Within LAK on r²SCAN geometries, an O atom (bonded to 1 In, 1 Ga and 1 Zn at 1.85 to 2.12 Å) in low-density amorphous structure of InGaZnO4 at 4.75 grams per cubic centimetre (defect-free, quenched sample 4) (remark: such values missed their lab check; a learned potential made the glass) is found to have a quadrupole coupling C_Q of ¹⁷O of 5.41 MHz.